DFT results

We ran rVV10 on monoclinic AsSeBr in P2₁/m, #11 and found that its computed band gap is 0.92 eV.